Computed values

compound & space group & case & measured & method & bulk modulus B [GPa] \\
\hline
RbYF4 & R-3m, no. 166 & - & - & GGA-PBEsol & 55 \\
Cu2In2S3Se & C2, no. 5 & - & - & PET-OMAD-S+D3(BJ) (machine-learned potential) & 76 \\
InGaPSb & P3m1, no. 156 & at the lattice parameters of InGaAsSb & - & GGA-PBE & 37 \\
HfSnS2Se2 & C2, no. 5 & - & - & PET-OMat-S (machine-learned potential) & 9 \\
ZrAg & P4/mmm, no. 123 & - & - & EAM (force field) & 117 \\
CoNi3Ge2Si2 & Pm, no. 6 & - & - & SevenNet-l3i5 (machine-learned potential) & 160 \\
CSi3 & P-4m2, no. 115 & - & - & GGA-PBEsol & 124 \\
AgPO3 & Fd-3m, no. 227 & - & - & PET-MAD-S 1.6+D3(BJ) (machine-learned potential) & 226 \\
Zn3CdS3Se & Amm2, no. 38 & - & - & PET-MAD-S 1.6 (machine-learned potential) & 66 \\
SnSi2N4 & Imma, no. 74 & - & - & GFN1-xTB (tight binding) & 215 \\
ScAlP2 & P4/mmm, no. 123 & - & - & GGA-PBEsol & 101 \\
Cd3HgSe2Te2 & P3m1, no. 156 & - & - & Stillinger-Weber (force field) & 47 \\
In2Ga4AlN7 & Imm2 & - & - & PET-OMat-S+D3(BJ) (machine-learned potential) & 162 \\
Nb2Cd3P4 & P-43m, no. 215 & - & - & MACE-MPA-0 (machine-learned potential) & 83 \\
cubic CaZrO3 & Pm-3m & - & CaZrO3 (Pnma): bulk modulus = 154 GPa & GGA-PBE & 155 \\
BaPbSn2O6 & P4/mmm, no. 123 & - & - & GGA-PBEsol & 156 \\
L12 LuAl3 & Pm-3m & on the lattice of LuGa3 & - & GGA-PBE & 73 \\
MnZnS2 & Cm & - & - & PET-OMat-S (machine-learned potential) & 62 \\
Al3AsSb2 & Imm2 & - & - & RPBE & 51 \\
KNbCl6 & F-43m, no. 216 & - & - & optB88-vdW & 15 \\
Pd6GeSi2 & P-6 & - & - & MACE-MPA-0 (machine-learned potential) & 161 \\
Zn2GeP2Br2 & C2, no. 5 & - & - & PET-OMat-S+D3(BJ) (machine-learned potential) & 29 \\
HfZr2TiN4 & Pmm2, no. 25 & - & - & PET-MAD-S 1.6 (machine-learned potential) & 238 \\
NbZrCN & P4/mmm & - & - & GGA-PBEsol & 290 \\